Calculated properties

Crystal & Symmetry & Functional & Ionization potential [eV] \\
\hline
CuV$_2$O$_6$(110) surface & P$\bar{1}$ & r2SCAN+U & 7.40 \\